Computed values

tetragonal ordered Sc0.8Al0.2N (space group I4/m, tetragonal) by MACE-MPA-0 (machine-learned potential) (remark: without LO-TO splitting) => ω_max(Γ) 571 cm^-1
rhombohedral La2NiHfO6 (space group R-3, rhombohedral) by CHGNet 0.3.0 (machine-learned potential) (remark: not the ground state; without LO-TO splitting) => ω_max(Γ) 677 cm^-1
VFeCoRh (space group Pmmm) by DFT (r2SCAN) (remark: doubtful; without LO-TO splitting) => ω_max(Γ) 273 cm^-1
tetragonal AlBN2 (space group P-4m2, tetragonal), +3% biaxial strain in the (110) plane by DFT (PBEsol) (remark: without LO-TO splitting) => ω_max(Γ) 1036 cm^-1
orthorhombic Sr3GeH2 (space group Cmcm, orthorhombic) by DFT (PBEsol) (remark: without LO-TO splitting) => ω_max(Γ) 1001 cm^-1
trigonal BaGeV2O8 (space group P-3m1, trigonal) by DFT (PBEsol) (remark: without LO-TO splitting) => ω_max(Γ) 988 cm^-1
tetragonal Ti4VIn3 (space group I4/mmm, tetragonal) by DFT (PBEsol) (remark: without LO-TO splitting) => ω_max(Γ) 276 cm^-1
tetragonal MoNi2Cu (space group P4/mmm, tetragonal) by PET-OMat-S (machine-learned potential) (remark: without LO-TO splitting) => ω_max(Γ) 259 cm^-1
tetragonal ordered Mg0.5Hg0.25Zn0.25S (space group I-42m, tetragonal) by PET-OMat-S+D3(BJ) (machine-learned potential) (remark: without LO-TO splitting) => ω_max(Γ) 356 cm^-1
CuSiP2 (space group I-42d) by DFT (PBEsol) (remark: without LO-TO splitting) => ω_max(Γ) 459 cm^-1
CsScSSe (space group R3m) by SevenNet-l3i5 (machine-learned potential) (remark: without LO-TO splitting) => ω_max(Γ) 275 cm^-1
trigonal CsTlZn2P2 (space group P-3m1, trigonal) by PET-OMat-S (machine-learned potential) (remark: without LO-TO splitting) => ω_max(Γ) 301 cm^-1
rhombohedral TiNi4 (space group R-3m, rhombohedral) by DFT (PBEsol) (remark: without LO-TO splitting) => ω_max(Γ) 298 cm^-1
trigonal Co6NiGe4 (space group P3m1, trigonal) by DFT (PBEsol) (remark: without LO-TO splitting) => ω_max(Γ) 333 cm^-1
orthorhombic SnNi2AuIn2 (space group Cmmm, orthorhombic) by PET-OMat-S (machine-learned potential) (remark: without LO-TO splitting) => ω_max(Γ) 222 cm^-1
monoclinic ordered Mg0.5Zn0.5WO4 (space group P2, monoclinic) by CHGNet 0.3.0 (machine-learned potential) (remark: without LO-TO splitting) => ω_max(Γ) 803 cm^-1
hexagonal BaAu3Cu2 (space group P6/mmm, hexagonal) by hybrid DFT (HSE06) (remark: without LO-TO splitting) => ω_max(Γ) 197 cm^-1
monoclinic MnNi6 (space group C2/m, monoclinic) by MEAM (force field) (remark: without LO-TO splitting) => ω_max(Γ) 283 cm^-1
orthorhombic MgIrSn2 (space group Cmcm, orthorhombic) by PET-OMat-S (machine-learned potential) (remark: without LO-TO splitting) => ω_max(Γ) 217 cm^-1
tetragonal Pb4ZnSe2Te3 (space group I4mm, tetragonal) by DFT (PBEsol) (remark: without LO-TO splitting) => ω_max(Γ) 154 cm^-1
hexagonal TaCrPt6 (space group P-6m2, hexagonal) by MACE-MPA-0 (machine-learned potential) (remark: without LO-TO splitting) => ω_max(Γ) 180 cm^-1
tetragonal PbZn4Se2Te3 (space group I-4m2, tetragonal) by PET-OMat-S (machine-learned potential) (remark: without LO-TO splitting) => ω_max(Γ) 202 cm^-1
C28H24N2O4S4 (space group P-1), at 1.5 GPa by rVV10 (remark: doubtful: the cell isn't fully relaxed; without LO-TO splitting) => ω_max(Γ) 3167 cm^-1
tetragonal CaReSb2 (space group P4/nmm, tetragonal) by PET-OMat-S (machine-learned potential) (remark: without LO-TO splitting) => ω_max(Γ) 206 cm^-1